According to r2SCAN+rVV10, the ligand transfer F* + AlCl(CH3)2 → Cl* + AlF(CH3)2, which hands Cl to a top Sn atom (originally bonded to 6 F) on SnF₄(001) surface (1.65 nm^2 surface supercell) has a Bader charge of the reacting Sn atom at the transition state of 2.71 e, a Bader charge of the reacting F atom at the transition state of -0.80 e, a Bader charge of the reacting Al atom at the transition state of 2.40 e and a Bader charge of the reacting Cl atom at the transition state of -0.52 e.